Simulation summary

Q: What does r2SCAN give for the recoil ejection of O from the surface of chlorinated m-HfO2(-111) with 2.3 terminal Cl and 6.9 bridging Cl per nm² (PKA: O with 3 O–Hf bonds to the surface, depth from topmost atom: 2.20 Å, direction: outward normal, cell: 1.31 nm², temperature: 0 K)?
A: The pre-kick mean O-Hf bond length to the surface is 2.03 angstrom, the q_Bader of the kicked O (before the kick) is -1.25 e and the mean partial charge from Bader analysis on the hafnium attached to it before momentum transfer is 2.57 e.